When MnGaTaO6 (space group P42nm, No. 102) (at 300 kelvin) is calculated with r2SCAN+U, the 50% thermal conductivity accumulation frequency at 100 nm grain size is 97 cm-1 and the 90% thermal conductivity accumulation frequency at 100 nm grain size is 281 cm-1.
We ran DFT-r2SCAN on Al(SeO4)F (space group C2/c, No. 15) (at 600 kelvin) and found that its 50% thermal conductivity accumulation frequency at 100 nm grain size is 107 cm-1 and its 90% thermal conductivity accumulation frequency at 100 nm grain size is 403 cm-1.
When YOF (space group Pbca) (at 600 K) is calculated with DFT-r2SCAN, the 50% thermal conductivity accumulation frequency at 100 nm grain size is 80 cm-1 and the 90% thermal conductivity accumulation frequency at 100 nm grain size is 268 cm-1.
We ran DFT-r2SCAN on La2TeO6 (space group P212121, No. 19) (at 600 kelvin) and found that its 50% thermal conductivity accumulation frequency at 100 nm grain size is 47 cm-1 and its 90% thermal conductivity accumulation frequency at 100 nm grain size is 145 cm-1.
When Dy2O2(CN2) (space group P-3m1) (at 300 K) is calculated with DFT-r2SCAN, the 50% thermal conductivity accumulation frequency at 100 nm grain size is 92 cm-1 and the 90% thermal conductivity accumulation frequency at 100 nm grain size is 183 cm-1.
When ZnAl2Se4 (space group Fd-3m) (at 600 K) is calculated with DFT-r2SCAN, the 50% thermal conductivity accumulation frequency at 100 nm grain size is 62 cm-1 and the 90% thermal conductivity accumulation frequency at 100 nm grain size is 147 cm-1.
When α-LaS2 (space group P21/c) (at 300 K) is calculated with DFT-r2SCAN, the 50% thermal conductivity accumulation frequency at 100 nm grain size is 70 cm-1 and the 90% thermal conductivity accumulation frequency at 100 nm grain size is 147 cm-1.
We ran r2SCAN+U on Ba2La2Mn4O11 (space group Cmmm, No. 65) (at 300 kelvin) and found that its 50% thermal conductivity accumulation frequency at 100 nm grain size is 75 cm-1 and its 90% thermal conductivity accumulation frequency at 100 nm grain size is 323 cm-1.
We ran r2SCAN+rVV10 on SbSBr (space group Pnma, No. 62) (at 300 kelvin) and found that its 50% thermal conductivity accumulation frequency at 100 nm grain size is 44 cm-1 and its 90% thermal conductivity accumulation frequency at 100 nm grain size is 108 cm-1.
When CuTi2O5 (space group C2/c, No. 15) (at 600 kelvin) is calculated with DFT-r2SCAN, the 50% thermal conductivity accumulation frequency at 100 nm grain size is 98 cm-1 and the 90% thermal conductivity accumulation frequency at 100 nm grain size is 453 cm-1.
When NaCa3RuO6 (space group R-3c, No. 167) (at 300 kelvin) is calculated with DFT-r2SCAN, the 50% thermal conductivity accumulation frequency at 100 nm grain size is 97 cm-1 and the 90% thermal conductivity accumulation frequency at 100 nm grain size is 255 cm-1.
We ran DFT-r2SCAN on Y3C4 (space group P4/mnc, No. 128) (at 300 kelvin) and found that its 50% thermal conductivity accumulation frequency at 100 nm grain size is 75 cm-1 and its 90% thermal conductivity accumulation frequency at 100 nm grain size is 188 cm-1.